hcp dysprosium (space group P6₃/mmc, hexagonal) by RPBE (remark: 4f moments left out) => spin moment of Dy 0.00 μB; vs experiment: ordered moment = 10 μB (hcp, for Dy, approximate)